First-principles data

formula & symmetry & functional & remark & enthalpy of mixing ΔH$_{mix}$ from the C2/m end members LiAsSe$_2$ and LiPSe$_2$ [meV per atom] \\
\hline
monoclinic Li$_4$AsP$_3$Se$_8$ & No. 8 & revPBE & doubtful: it includes the strain energy of another functional's geometry & 1.335 \\